{"compound": "O9 Sc2 Y4", "space_group": "C2/m", "system": "V_{O}^0 defect (next to 3 Sc and 1 Y), 30-atom supercell, referenced to the pure elements", "method": "DFT-LDA", "remark": "doubtful: it includes the strain energy of another functional's geometry", "formation enthalpy [eV]": 6.89}
{"compound": "Au3 In3 Pd1 Sn3", "space_group": "P3m1", "system": "V_{Au}^0 defect (next to 1 Au, 1 In and 6 Sn), 30-atom supercell, referenced to the pure elements", "method": "hybrid DFT (HSE06)", "remark": "doubtful: it includes the strain energy of another functional's geometry", "formation enthalpy [eV]": 1.09}
{"compound": "Mg6InAl", "space_group": "P4/mmm", "system": "neutral Mg vacancy (next to 4 Al and 8 Mg), 32-atom cell, from the pure elements", "method": "PET-OMAD-S (machine-learned potential)", "formation enthalpy [eV]": 0.72}
{"compound": "Ba1 Pd6 Si4", "space_group": "P-6m2", "system": "V_{Si}^0 defect (9-fold site), 33-atom supercell, referenced to the pure elements", "method": "DFT (r2SCAN)", "formation enthalpy [eV]": 1.80}
{"compound": "Zr2Nb2C3", "space_group": "R-3m", "system": "neutral Zr vacancy, 28-atom cell, from the pure elements", "method": "hybrid DFT (HSE06)", "remark": "doubtful: it includes the strain energy of another functional's geometry", "formation enthalpy [eV]": 3.89}
{"compound": "Ca1 Cu1 S2 Sc1 Te1", "space_group": "Cmcm", "system": "V_{Sc}^0 defect, 36-atom supercell, referenced to the pure elements", "method": "r²SCAN+SOC", "remark": "doubtful: it includes the strain energy of another functional's geometry", "formation enthalpy [eV]": 5.35}
{"compound": "Cu5 O8 Zn1", "space_group": "F-43m", "system": "Zn_{Cu}^0 defect (4-fold site), 28-atom supercell, referenced to the pure elements", "method": "DFT (r2SCAN)", "formation enthalpy [eV]": -2.25}
{"compound": "Hg7 S1 Te6", "space_group": "I-4m2", "system": "Hg_{Te}^0 defect (site 3 of 3), 28-atom supercell, referenced to the pure elements", "method": "DFT-LDA", "remark": "doubtful", "formation enthalpy [eV]": 1.68}
{"compound": "NbMo2RuN4", "space_group": "P3m1", "system": "neutral Ru-on-Mo antisite (site 2 of 2), 32-atom cell, from the pure elements", "method": "revTPSS", "remark": "doubtful: it includes the strain energy of another functional's geometry", "formation enthalpy [eV]": 2.14}
{"compound": "Al1 Ba1 Ge1", "space_group": "P-6m2", "system": "V_{Ba}^0 defect, 24-atom supercell, referenced to the pure elements", "method": "DFT (r2SCAN)", "remark": "doubtful: it includes the strain energy of another functional's geometry", "formation enthalpy [eV]": 2.76}
{"compound": "Ta5C2N3", "space_group": "Cm", "system": "neutral C vacancy (site 1 of 2), 30-atom cell, from the pure elements", "method": "DFT (PBEsol)", "formation enthalpy [eV]": 2.00}
{"compound": "Ni4 Sc3 Y1", "space_group": "R-3m", "system": "Sc_{Ni}^0 defect (11-fold site), 32-atom supercell, referenced to the pure elements", "method": "SevenNet-l3i5 (machine-learned potential)", "formation enthalpy [eV]": 1.84}
{"compound": "Pb6SnSSe6", "space_group": "Cm", "system": "neutral Se vacancy (site 2 of 6), 42-atom cell, from the pure elements", "method": "DFT (PBEsol)", "formation enthalpy [eV]": 2.15}
{"compound": "Sc5As4Se", "space_group": "Immm", "system": "neutral Sc vacancy (site 2 of 3), 30-atom cell, from the pure elements", "method": "DFT (r2SCAN)", "formation enthalpy [eV]": 4.46}
{"compound": "ordered In0.25Ga0.5Al0.25P", "space_group": "P1", "system": "V_{Ga}^0 defect (site 2 of 2), 48-atom supercell, referenced to the pure elements", "method": "WC", "remark": "doubtful: it includes the strain energy of another functional's geometry", "formation enthalpy [eV]": 4.45}
{"compound": "Ag1 Nb1 S4 Ta1", "system": "V_{Ta}^0 defect in a sheet, 28-atom supercell, referenced to the pure elements", "method": "DFT (PBEsol)", "formation enthalpy [eV]": 5.27}